With r2SCAN+rVV10, we obtain for rhombohedral CaAl₂As₂ (No. 166) a net spin moment of 0.0 Bohr magnetons per atom.
With DFT (r2SCAN), we obtain for quadruple perovskite EuCu₃Fe₄O₁₂ a net spin moment of 0.4 Bohr magnetons per atom.
Calculations on Zr₂SnC MAX phase with DFT (r2SCAN) yield a net spin moment of 0.0 Bohr magnetons per atom.
With DFT (r2SCAN), we obtain for orthorhombic NaAlTiO₄ (No. 26) a net spin moment of 0.0 Bohr magnetons per atom.